Simulation summary

Crystal; Symmetry; Method; Result
ReCl4 (rhenium(IV) chloride); P21212, orthorhombic; HSE06; theoretical Eg^dir 2.24 eV
LiCrS2; I41/amd; PBE; magnetic moment per atom 0.00 μ_B/atom